Calculated properties

p(2×2) asymmetric-dimer reconstruction of clean Ge(100), surface Ge atom (bonded to 3 Ge, and to Hf of the adsorbate; 0.4 Å below the adsorbate-free surface's top heavy atom) beside intact adsorbed HfCp(NMe2)3, coverage 0.78 per nm² by PBEsol ΔSCF on r2SCAN+rVV10 geometries (remark: its lab check passed, but had no case like this; partly dissociated, with a bond stretched by over 18%; a 3p hole stands in for the 3d one) → Ge 3d5/2 BE (vs. E_vac of the adsorbate-free surface, one-point calibration to experiment) 33.24 eV, ΔEB(Ge 3d5/2) relative to the substrate line -0.58 eV